First-principles data

Compound & System & Functional & Remark & Distance from Cl to the nearest host atom [angstrom] & Number of nearest neighbours of Cl \\
\hline
an extra Cl atom in amorphous Ta50C25N25 & mean over cells, at the most stable site & r2SCAN & a most stable site has a host atom moved to another place, and a lower one may have been missed; a learned potential made the glass & 2.44 & 4 \\